First-principles data

* LiLaSnSi (space group Cmcm): PBEsol resistivity of a square wire of width 8 nm at 300 K 34.9 micro-ohm cm
* orthorhombic BaSi$_{6}$ (space group Cmcm, No. 63): PBEsol, Reuss's bound at 300 K PBEsol Reuss bulk modulus K$_{R}$ at 300 K 75 GPa
* tetragonal SbBO$_{4}$ (space group I4$_{1}$/amd, No. 141): r2SCAN static ε$_{r}$ 12
* double perovskite Ba2ScNbO6 (space group Fm-3m): the Bethe-Salpeter equation (on r²SCAN's bands) E$_{b}$^BSE (lowest singlet exciton) 0.599 eV, energy of the first bright exciton relative to the lowest singlet exciton 423 meV, energy spacing from the lowest singlet exciton (S$_{1}$) to the first nondark one 423 meV, total oscillator strength per unit volume of the lowest-energy bright exciton 2.40 per nm³, lowest bright exciton oscillator strength for optimally polarised light 2.4 per nm³, exciton singlet–triplet splitting 116.3 meV
* rhombohedral Nb$_{3}$C$_{2}$S (space group R3m, No. 160): r2SCAN magnetic moment per atom 0.0 μB/atom
* triclinic K$_{2}$NbO$_{3}$(OH) (space group P1, No. 1): r2SCAN max. k_t² 46.3 %, piezoelectric coefficient e$_{33}$ along the direction of its maximum 5.81 C/m², maximum e$_{31}$,f 5.25 C/m², maximum energy harvesting figure of merit e$_{31}$,f²/ε 37.1 GPa, hydrostatic piezoelectric charge coefficient 40.2 pC/N, maximum thickness-shear electromechanical coupling coefficient k² 32.3 %
* monoclinic PbNi(CN)$_{4}$ (space group P2/c, No. 13): r²SCAN with spin-orbit coupling VBM spin splitting (r2SCAN) 0.000 meV, α$_{R}$ (VBM, r2SCAN) 0.00 eV Å, CBM spin splitting (r2SCAN) 0.000 meV, α$_{R}$ (CBM, r2SCAN) 0.00 eV Å, valley splitting Δ$_{v}$ of the valence band edge at the r²SCAN level 0.000 meV
* Pb5Sb2Te5 (space group P3m1): r²SCAN+rVV10 computed band-gap energy 0.7 eV
* tetragonal Pr$_{2}$O$_{3}$ (praseodymium sesquioxide) (space group P-4m2, No. 115): r2SCAN hydrostatic piezoelectric charge coefficient 0.0 pC/N, largest shear piezoelectric strain constant 21.9 pC/N, maximum thickness-shear electromechanical coupling coefficient k² 7.3 %
* triclinic SbI$_{3}$Cl$_{8}$ (space group P-1, No. 2): r²SCAN+rVV10 electron effective mass m* 2.89 m_0
* orthorhombic Y$_{3}$Si$_{2}$C$_{2}$ (space group Cmmm, No. 65): r2SCAN enthalpy of formation -0.6 eV per atom
* orthorhombic Li$_{4}$Ba$_{3}$Bi$_{4}$ (space group Immm, No. 71): PBEsol with the coupling to phonons Sommerfeld constant γ 6.01 mJ/(mol K²)
* rhombohedral KYGe$_{4}$ (space group R-3m, No. 166): PBEsol magnetic moment per atom 0.0 μB/atom
* tetragonal LiSbS$_{2}$ (space group I4$_{1}$/amd, No. 141): PBEsol magnetic moment per atom 0.0 μB/atom
* NaBi2InO6 (space group R3), temperature: 300: Boltzmann equation in r²SCAN avg. lattice thermal conductivity (LTC) at 300 K with the r2SCAN meta-GGA 1.66 W/m·K, r2SCAN BTE phonon thermal conductivity κ$_{ph}$ in the direction of poorest heat conduction at 300 K 1.45 W/m·K, r2SCAN Boltzmann-transport lattice thermal conductivity anisotropy (highest/lowest direction) at 300 K 1.22, mean fractional phonon linewidth ⟨Γ/ω⟩ at T = 300 K from r²SCAN 6.0 %, fractional contribution of intermode tunnelling to κ$_{ph}$ at T = 300 K from the phonon Boltzmann equation in r2SCAN 31 %
* rhombohedral Sr$_{2}$NF (strontium nitride fluoride) (space group R-3m, No. 166): r2SCAN enthalpy of formation -2.1 eV per atom